DFT results

Task: estimate the r2SCAN+rVV10 result for Ge(110), with one H on each top Ge atom, after adsorbing 17.7 O per nm² (1.36 nm² cell) (remark: a rebuilt layer, which a real surface needn't reach; from a provisional projection).
Answer: mean ICOHP of the intact back bonds to Ge before the modification (surface Ge bonded to 4 O of the added atoms) -5.32 eV and mean ICOHP of the intact back bonds to Ge after the modification (surface Ge bonded to 4 O of the added atoms) -5.49 eV